Calculated properties

[hybrid DFT (HSE06)] Pb3SnSe3S in Cm (remark: doubtful: it includes the strain energy of another functional's geometry): energy of mixing from Pb3SnS4 and Pb3SnSe4 in the C2/m structure = 2.170 meV/atom